Calculated properties

Within GGA-PBEsol, Mn3Fe6Si2Ge [Immm] is found to have an enthalpy of mixing ΔH_mix from the Fm-3m end members MnFe2Si and MnFe2Ge of 0.407 meV atom⁻¹, a polycrystalline Poisson's ratio ν (Hill average) of 0.365, a polycrystalline P-wave velocity of 6.645 km s⁻¹, a polycrystalline transverse sound velocity of 3.065 km s⁻¹ and a Debye temperature from elastic wave velocities of 466.6 K.